DFT results

Crystal, Symmetry, System, Functional, Result, experiment
Pt2NiCo21, Immm, 3 GPa, SevenNet-0 (machine-learned potential), volume 11.1 Å³ per atom, -
Ru5Ir, Cmmm, -3% isotropic strain within the (001) plane, PET-OMAD-S (machine-learned potential), volume 13.0 Å³ per atom, -
Pd5Fe2, C2/c, -2.4% uniaxial strain parallel to [010], PBEsol+DMFT, largest lasting moment of a d shell in the paramagnet 2.934 μB; largest instantaneous moment of a d shell 3.050 μB, -
Ni3N (trinickel nitride), P6_322, +2% isotropic strain within the (10-10) plane, r2SCAN, lattice constant c 4.326 Å; density 8.067 g/cm³; mean distance to the nearest neighbour 1.866 Å; shortest distance from Ni to its first shell of neighbours 1.866 Å; longest distance from Ni to its first shell of neighbours 1.886 Å; strain normal to the (10-10) plane -2.047 %, "Ni3N (hexagonal, P6322): a = 4.62, c = 4.3 Å (recovered from 20 GPa and 2000 K, electron diffraction); unstrained Ni3N (hexagonal, P6322): density = 7.66 g/cm³"